Formula, Space group, Functional, Remark, "E_mix (ref. PtS and PtTe, both P42/mmc) [meV/atom]"
Pt₄Te₃S, I4̄2m, PET-OMAD-S (machine-learned potential), doubtful: the cell and its end members may not have kept one structure, 67.36
Pt₄TeS₃, I4̄2m, PET-OMAD-S (machine-learned potential), doubtful: the cell and its end members may not have kept one structure, 84.17